Calculated properties

[PET-MAD-S 1.6 (machine-learned potential)] ThPd4Al8 (C2/m), neutral Al vacancy (10-fold site), 26-atom cell, from the pure elements: formation energy E_f = 1.66 eV
[vdW-DF-cx] Co3Sn2S2 (R-3m), neutral Co monovacancy (V_Co), 28-atom cell, chemical potentials of the pure elements (remark: doubtful: it includes the strain energy of another functional's geometry): formation energy E_f = 0.53 eV
[DFT-PBE] ZnAlInSe4 (I-4), neutral Al-on-In antisite, 35-atom cell, from the pure elements: formation energy E_f = -0.76 eV
[r2SCAN+D3(BJ)] ordered W0.5Mo0.5S1.25Se0.75 (P3m1), neutral Se-on-S antisite (Se_S) (site 3 of 5), 36-atom cell, chemical potentials of the pure elements: formation energy E_f = 0.51 eV
[SevenNet-0 (machine-learned potential)] TlI (I4/mmm), neutral I monovacancy (V_I), in-plane strain: +1% biaxial, plane: (001), cell size: 32 atoms, μ_I at the I-rich limit: formation energy E_f = 1.42 eV
[PBE+D3(BJ)] TiSnS4 (P-3m1), neutral S-on-Sn antisite (S_Sn), 24-atom supercell at -1.2% equibiaxial strain parallel to (0001), pure elements as reservoirs: formation energy E_f = 2.32 eV
[DFT (LDA)] Ga5AlP2As4 (R3), neutral As monovacancy (V_As) (next to 1 Al and 3 Ga), 24-atom cell, chemical potentials of the pure elements (remark: doubtful: it includes the strain energy of another functional's geometry): formation energy E_f = 3.40 eV
[PW91] Mo2CuAl5 (P4/mmm), neutral interstitial B atom (B_i), 32-atom cell, chemical potentials of the pure elements (remark: doubtful: it includes the strain energy of another functional's geometry): formation energy E_f = 1.04 eV